Calculated properties

According to optPBE-vdW, InSbS4 (P2/m) (remark: doubtful: the gap is so narrow that the bands may be inverted) has an electron band mass of 0.53 m0. According to PBEsol, SrZnO2 (P3121) has a lowest ω<sub>opt</sub>(Γ) (< 0 if imaginary) of 39.09 1/cm, a mean high-frequency relative permittivity of 4.007, a polarization-averaged long-wavelength refractive index of 2.002 and a refractive index difference n<sub>e</sub> − n<sub>o</sub> of 0.007. At the PET-OMat-S (machine-learned potential) level, Cd3Zn2Se2Te3 (Imm2) (-2% biaxial strain in the (010) plane) shows a V/N of 30.1 Å3/atom. At the PBEsol level, BeZn3S2Se2 (Cmm2) (-1% biaxial strain in the (001) plane) shows a lowest ω<sub>opt</sub>(Γ) (< 0 if imaginary) of 77.17 1/cm, a mean high-frequency relative permittivity of 6.463 and a polarization-averaged long-wavelength refractive index of 2.542. According to r2SCAN, As1 Bi1 In2 (I-42d) has a lowest ω<sub>opt</sub>(Γ) (< 0 if imaginary) of 33.40 1/cm. According to r2SCAN, Au1 Li1 Pd2 Sc2 (Amm2) has a lowest ω<sub>opt</sub>(Γ) (< 0 if imaginary) of 27.70 1/cm. At the HISS level, Mg6 S1 Se2 Te3 (Pm) shows a calculated min. direct gap of 3.205 eV. At the HSE06 level, Mo1 Pt4 Ta1 (Pmmm) shows a Debye temperature (elastic) of 364.0 K. According to PBEsol, F6 In2 Mo1 Na1 (Fm-3m) (remark: doubtful) has a hole effective mass (harmonic mean over directions) of 7.233 m0. At the HSE06 level, Nb3 Ru1 (Fm-3m) shows a formation energy from the elements of -0.29 eV atom⁻¹. At the PBEsol level, Ga3AlN3As (P3m1) shows a lowest ω<sub>opt</sub>(Γ) (< 0 if imaginary) of 59.72 1/cm. At the SevenNet-l3i5 (machine-learned potential) level, Co2SiGe2 (P-3m1) (on the lattice of Co2GaGe2) (remark: without LO-TO splitting) shows a highest phonon wavenumber at q = 0 (without LO–TO splitting) of 296 1/cm. According to r2SCAN, Au3 Ca1 Mg2 (P4/mmm) has a formation energy from the elements of -0.67 eV atom⁻¹. At the r2SCAN+rVV10 level, eta-Mn<sub>3</sub>N<sub>2</sub> shows a V/N of 10.4 Å3/atom. At the vdW-DF-C09 level, Mg3 Se2 Te1 (I-4m2) shows a V/N of 29.0 Å3/atom. At the PBEsol level, ordered Mg<sub>3</sub>Ta<sub>0.5</sub>Nb<sub>0.5</sub>N<sub>3</sub> (Amm2) shows a calculated density of 4.608 g/cm3, an avg. NN distance r<sub>NN</sub> of 2.026 angstrom, a lattice parameter a of 4.443 angstrom, a unit-cell parameter b of 7.844 angstrom, a c of 10.42 angstrom and a Ta–neighbour distance averaged over the 3 closest atoms of 1.932 angstrom. At the HSE06 level, Au1 In1 Ni1 (Imma) (+3% uniaxial strain along [010]) shows a calculated energy gap of 0.00 eV. According to PBEsol, Cl5 Cs2 O1 Sb1 (I4mm) (remark: without LO-TO splitting) has a highest phonon wavenumber at q = 0 (without LO–TO splitting) of 756 1/cm. At the HSE06 level, ordered Mg<sub>0.75</sub>Hg<sub>0.25</sub>S (P-43m) (-2.25% uniaxial strain along [001], other dimensions held) shows a calculated energy gap of 2.92 eV. According to HSE06, Al2 Ga2 In3 P7 (Imm2) has an In–neighbour distance averaged over the 4 closest atoms of 2.535 angstrom. At the PBEsol level, B1 Ga3 P4 (Amm2) shows a lowest ω<sub>opt</sub>(Γ) (< 0 if imaginary) of 75.43 1/cm. According to PET-MAD-S 1.6 (machine-learned potential), ordered Mo<sub>0.25</sub>W<sub>0.75</sub>Te<sub>2</sub> (P-6m2) (remark: doubtful: it includes the strain energy of another functional's geometry) has a formation energy from the elements of -0.13 eV atom⁻¹. According to r2SCAN, Cr1 S2 Sn1 (R-3m) (remark: not the ground state) has a density of states within about 0.2 eV of the Fermi energy of 0.308 states/eV per atom, a mean magnitude of the group velocity on the Fermi surface of 5.346 10⁵ m/s, a spin polarization around the Fermi energy of 57.32 % and a maximum atom-resolved spin moment of 2.849 Bohr magnetons. At the r2SCAN level, Ca2 Pb1 Se2 Sr1 Te2 (P2/m) shows a calculated density of 5.184 g/cm3, an avg. NN distance r<sub>NN</sub> of 3.128 angstrom, a lattice parameter a of 7.715 angstrom, a unit-cell parameter b of 4.470 angstrom, a c of 7.751 angstrom and a lattice angle β of the conventional cell of 109.2 degrees.